We ran ωB97M-V//r2SCAN+rVV10 on the reaction O-H* + Ru(EtCp)2 → O-Ru(EtCp)* + EtCpH (Ru(EtCp)2 = bis(ethylcyclopentadienyl)ruthenium) at a full inhibitor layer of trimethoxy(propyl)silane (bound by Si(nPr)(OMe)3 + H* → SiC5H13O2* + CH4O; 2.3 per nm²) on hydroxylated monoclinic ZrO2(-111) with 4.5 bridging OH nm⁻² (slab cell with a surface area of 1.33 nm²) (remark: not checked against measurements; from a constrained structure, not a true saddle) and found that its transition-state energy (relative to the separated reactants) is 3.89 eV, its activation barrier (from the adsorbed state) is 4.67 eV and its shift of the transition-state energy by the inhibitor (inhibited less uninhibited surface, each at its best site) is 2.88 eV.

When the reaction Si-H + H2 → Si-H + H2 of one molecule with one Si-H bond in hydrogenated amorphous silicon nitride (a-SiN:H, 20 at.% H, Si44N62H26 supercell) (averaged over 3 representative bonds) is calculated with rev-vdW-DF2 on r2SCAN+rVV10 geometries (remark: barely checked against measurements; the glass is a bond-switching model; probably about 0.2 eV too low, to judge by coupled cluster on molecules; at some sites a higher saddle may lie on the way), the transition-state energy (relative to the free gas and the empty glass) is 2.58 eV and the activation barrier (from the molecule's lowest state beside the bond) is 2.40 eV.